Formula, Space group, System, Method, Remark, Result
monoclinic Mo3Al8, C2/m, angle between the a and c axes of 101°, r2SCAN + defect scattering theory, "not checked against measurements; only the initial slope, as a whole at.% may add far less; may not be converged with the cell's size", "residual resistivity per at.% of excess Mo (dilute limit, with Mo on Al's site as the compensating defect, at the 4i Al site whose nearest neighbor is Al at 2.68 Å) 18500 μΩ cm"
MoSi2, I4/mmm, -, PBEsol + defect scattering theory, "not checked against measurements; this defect holds the excess only above a site fraction of about 3e-09 at 400 °C; only the initial slope, as a whole at.% may add far less; may not be converged with the cell's size; it's magnetic in only some functionals", "dilute-limit residual resistivity increase per at.% of excess Mo, off-stoichiometry accommodated by Mo antisites on the Si sublattice 70.2 micro-ohm cm"